{"formula": "MgFeO2", "sg": "Pmmm", "case": "-0.5% biaxial strain in the (001) plane", "xc": "DFT-PBEsol", "remark": "doubtful", "density of states within about 0.4 eV of the Fermi level [states/eV per atom]": 0.695}
{"formula": "Bi₂Pt₈Te", "sg": "P4/mmm", "xc": "DFT (r2SCAN)", "density of states within about 0.4 eV of the Fermi level [states/eV per atom]": 0.389}
{"formula": "IPTa", "sg": "P6̄m2", "case": "+3% [112̄0]/[11̄00] shear strain", "xc": "r²SCAN+D3(BJ)", "density of states within about 0.4 eV of the Fermi level [states/eV per atom]": 0.541, "energy relative to the unstrained cell [meV/atom]": 3.057, "shear stress [GPa]": 1.375}
{"formula": "SeTi", "sg": "Pnma", "xc": "DFT (r2SCAN)", "density of states within about 0.4 eV of the Fermi level [states/eV per atom]": 0.549}
{"formula": "Co₂PtRu₂Si₁₀", "sg": "R3m", "xc": "DFT-PBEsol", "density of states within about 0.4 eV of the Fermi level [states/eV per atom]": 0.364}
{"formula": "Ge₄Ni₇PdSi₄", "sg": "Pm", "xc": "BLYP", "density of states within about 0.4 eV of the Fermi level [states/eV per atom]": 0.303}
{"formula": "Pt7NiGe3Si5", "sg": "Pm", "case": "+1.2% biaxial strain in the (001) plane", "xc": "DFT-PBEsol", "density of states within about 0.4 eV of the Fermi level [states/eV per atom]": 0.273, "energy relative to the unstrained cell [meV/atom]": 3.329, "mean in-plane stress, positive in tension [GPa]": 3.010}
{"formula": "KMnH3", "sg": "Pm-3m", "case": "no spin", "xc": "WC", "remark": "doubtful", "density of states within about 0.4 eV of the Fermi level [states/eV per atom]": 1.109}
{"formula": "ordered TiS₁.₂₅Se₀.₇₅", "sg": "P3m1", "case": "P3m1-type order, 10% pairs of dissimilar atoms", "xc": "GFN1-xTB (tight binding)", "remark": "doubtful: it relaxed to a cell whose proportions differ from the given one's by over 8%", "density of states within about 0.4 eV of the Fermi level [states/eV per atom]": 0.806, "energy relative to the P3m1 order with 25% unlike pairs [meV/atom]": 2.272}
{"formula": "TiVO4", "sg": "Pc", "case": "+0.75% biaxial strain in the (001) plane", "xc": "DFT (LDA)", "density of states within about 0.4 eV of the Fermi level [states/eV per atom]": 0.373, "spin polarisation near the Fermi level [%]": 75.37, "largest spin moment on one atom [μB]": 0.882}
{"formula": "SiGe5Sb8", "sg": "Pm", "xc": "LAK", "remark": "doubtful", "density of states within about 0.4 eV of the Fermi level [states/eV per atom]": 0.318}
{"formula": "Mo₂S₈VW", "sg": "Imm2", "case": "ε_biax = -3.6% in the (010) plane", "xc": "DFT (r2SCAN)", "density of states within about 0.4 eV of the Fermi level [states/eV per atom]": 0.235}